Calculated properties

Task: estimate the HSE06 result for a defect pair of substitutional magnesium and substitutional tin in diamond (C) (charge +1, spin 1/2, about Cs symmetry, nucleus: C with 3 C at 1.50 to 1.52 Å and 1 Sn at 1.99 Å, with the most spin, mean of 2 alike).
Answer: ¹³C Fermi contact term a 33.7 MHz, axial component b of the carbon-13 hyperfine tensor (A∥ = a + 2b) 21.6 MHz, local spin population from Voronoi analysis 0.176 electrons, s-orbital spin population in the atom's PAW sphere 0.009 electrons and local p-channel spin population (PAW-sphere projection) 0.117 electrons

Q: What does PBEsol on HSE06 geometries give for a defect pair of a fluorine substitutional on carbon and a scandium substitutional on silicon in 4H-SiC (4H polytype, charge -1, spin 1/2, on the hexagonal site of Si and the quasi-cubic site of C, about Cs symmetry, nucleus: C with 4 Si at 1.84 to 1.90 Å, 3.55 Å from the atom with the most spin, mean of 2 alike)?
A: The ¹³C Fermi contact term a is 8.63 MHz, the axial component b of the carbon-13 hyperfine tensor (A∥ = a + 2b) is 2.30 MHz and the local spin population from Voronoi analysis is 0.025 electrons.

Task: estimate the HSE06 result for a defect pair of a carbon substitutional on nitrogen and a hafnium substitutional on aluminum in wurtzite AlN (P6$_3$mc, #186) (charge -1, spin 1/2, about Cs symmetry, nucleus: C with 3 Al at 1.90 to 1.91 Å and 1 Hf at 2.05 Å, part of the defect, 2.05 Å from the atom with the most spin) (remark: rough, as it's sensitive to the k-mesh).
Answer: ¹³C Fermi contact term a 6.27 MHz and axial component b of the carbon-13 hyperfine tensor (A∥ = a + 2b) 1.01 MHz

Q: What does DD-PBE0 on HSE06 geometries give for a defect pair of a carbon substitutional on boron and a boron-site vacancy in hexagonal BN (at the measured lattice, charge 0, spin 1, about Cs symmetry, nucleus: C with 3 N at 1.30 to 1.40 Å, part of the defect, 3.97 Å from the atom with the most spin) (remark: not fully relaxed)?
A: The ¹³C Fermi contact term a is -0.93 MHz, the axial component b of the carbon-13 hyperfine tensor (A∥ = a + 2b) is 1.28 MHz and the local spin population from Voronoi analysis is -0.006 electrons.